Calculated properties

Q: What does PBEsol ΔSCF on r2SCAN+rVV10 geometries give for a surface As atom (bonded to Ga and In, and to O of the adsorbate; 1.1 Å above the adsorbate-free surface's top heavy atom) beside intact adsorbed O2 on pristine In₀.₅Ga₀.₅As (110) facet (coverage 0.69 per nm²) (remark: its lab check passed, but had no case like this; the alloy is an ordered stand-in; its calibration, in a metal, may not carry over; a bond of the surface opens)?
A: The binding energy Eb of the arsenic 3d5/2 level with respect to the vacuum level of the surface without adsorbates (calibrated to one measured line) is 46.28 eV.

Q: What does HSE06 ΔSCF on r2SCAN+rVV10 geometries give for a surface As atom (bonded to 2 Ga, and to O of the adsorbate; 1.3 Å above the adsorbate-free surface's top heavy atom) beside intact adsorbed O3 on pristine GaAs (110) facet (coverage 0.74 per nm²) (remark: its lab check passed, but had no case like this; its calibration, in a metal, may not carry over; at best metastable, as a reacted form is lower; a bond of the surface opens)?
A: The binding energy Eb of the arsenic 3d5/2 level with respect to the vacuum level of the surface without adsorbates (calibrated to one measured line) is 46.51 eV.